Formula	System	Method	Remark	²⁷Al Fermi contact coupling A_iso [MHz]	b(²⁷Al) = (A∥ − A_iso)/2 [MHz]
corundum (aluminum(III) oxide)	H-Mg pair (Hᵢ–Mg_Al), charge -1, spin 1/2, about C3 symmetry, nucleus: Al with 6 O at 1.86 to 1.98 Å, 2.77 Å from the atom with the most spin, mean of 3 alike	PBEsol on HSE06 geometries	this charge is never the stable one; the isotropic part lacks core polarization	-2.81	0.68